Ba2Si3O8 (P2_1), at 300 K by r2SCAN → median mean free path of heat carriers 15 nm, median speed of heat-carrying phonons 2.4 km s⁻¹, median lifetime of heat-carrying phonons 5.4 ps